DFT results

We ran r2SCAN meta-GGA on NbAg₃ (Fm3̄m, no. 225) and found that its E_f is 0.4 eV/atom.
When In5AlN3Sb3 (Amm2) is calculated with HSE06 hybrid DFT (remark: doubtful: it includes the strain energy of another functional's geometry), the E_f is 0.4 eV/atom.
When CoAu₂CuSn₂ (C2/m, no. 12) is calculated with DFT (PBEsol), the E_f is -0.1 eV/atom.
Experimentally, CdSnAs2 (I-42d) has a formation enthalpy of -60.7 kJ/mol. When CdSnAs₂ (Cm, no. 8) is calculated with r2SCAN meta-GGA, the E_f is -0.1 eV/atom.